formula; case; theory; remark; result
dimerized Si(100)-(2×1) surface saturated with one H atom per dimer atom; "reaction Si-H* + Ru(EtCp)(dmpd) → Si-Ru(dmpd)* + EtCpH (with further changes of bonds; Ru(EtCp)(dmpd) = (2,4-dimethylpentadienyl)(ethylcyclopentadienyl)ruthenium), simulation cell cross-section 1.18 nm²"; HSE06-D3(BJ)//r²SCAN+rVV10; not checked against measurements; adsorbed-product state energy with respect to the isolated reactants 0.27 eV
BHOC(CH3)(CHC(CH3)(O))* → acac* + BH* on Mo(321); acac: acetylacetonate; r²SCAN+rVV10//rev-vdW-DF2; not checked against measurements; ΔE_rxn (species adsorbed separately) -0.45 eV
reaction O2* → 2 O* on Ru(0001) precovered with 2.0 tmm per nm²; 1.02 nm² cell, tmm: trimethylenemethane; r²SCAN+rVV10//rev-vdW-DF2; "not checked against measurements; an adsorbed state may be short-lived; it may split as it lands"; ΔE_rxn (species adsorbed separately) -3.82 eV
surface reaction Al(N(CH3)2)Cl(ads) → AlCl(ads) + N(CH3)2(ads) on RhAl(110) with Al/Rh termination; -; optB88-vdW//rev-vdW-DF2; this method puts whole depositions too far uphill; ΔE_rxn (species adsorbed separately) 0.56 eV
step TaI5* + Si* → TaI4* + SiI* on TaSi2(10-12) with Si termination; -; RPBE//rev-vdW-DF2; this method puts whole depositions too far uphill; ΔE_rxn (species adsorbed separately) -1.12 eV
formation of Rh(CH3C(O)CHC(CH2)O)(acac)2* + H* from Rh(acac)3* on Rh(211); acac: acetylacetonate; r²SCAN+rVV10//rev-vdW-DF2; "this method puts whole depositions too far uphill; the slab's lower magnetic state isn't used"; ΔE_rxn (species adsorbed separately) -2.12 eV
OSiO* dissociation to SiO* + O* over the Ru/Si-terminated CsCl-type RuSi(110) slab; -; optB88-vdW//rev-vdW-DF2; "not checked against measurements; the surface itself rearranges; a pose that displaces a surface atom is lower"; ΔE_rxn (species adsorbed separately) 1.05 eV
reaction chain-C6* → CCCCC* + C* on Al-terminated γ-TiAl(110); chain-C6: a chain of bare carbon atoms; r²SCAN+rVV10//rev-vdW-DF2; "not checked against measurements; the slab's lower magnetic state isn't used"; ΔE_rxn (species adsorbed separately) -0.38 eV
SiO2 in a low-density amorphous state; reaction Si-O + HF → Si-F + H-O of one molecule with one Si-O bond, for one representative 1.62 Å Si–O bond, attacked Si coordinated by 4 O, leaving O by 2 Si, Si–O–Si angle 129°; rev-vdW-DF2 on r²SCAN+rVV10 geometries; "the same calculation in r2SCAN+rVV10 missed its lab check on reaction energies; the glass is a bond-switching model"; reaction energy relative to the gas-phase molecule and the pristine glass (negative = exothermic) 0.30 eV
the reaction COOH* → CO2* + H* on Si-terminated tetragonal MoSi2(112); -; rev-vdW-DF2; not checked against measurements; ΔE_rxn (species adsorbed separately) -0.84 eV
otherwise clean Si(001)-2×1, with its top two layers of Ge; reaction Cl* + H* → HCl(g) (recombinative desorption) at neighbouring atoms of two dimers in one row (Ge-Cl and Ge-H), 2.36 nm² cell; r²SCAN+rVV10; "not checked against measurements; a state with two lone dangling bonds may have a lower, spin-polarized form"; "net reaction energy to the desorbed, separated products 1.72 eV; ΔE_r to the adsorbed product state, prior to desorption 1.27 eV; energy cost of desorbing the gaseous product from the surface 0.44 eV"
bare Co(0001); reaction Mo(C6H6)2 → C12H11Mo* + H* (by C-H scission), 0.84 nm² cell; RPBE//r²SCAN+rVV10; "not checked against measurements; a structure isn't fully relaxed"; reaction energy to the adsorbed products relative to the separated reactants (annealed surface) 1.13 eV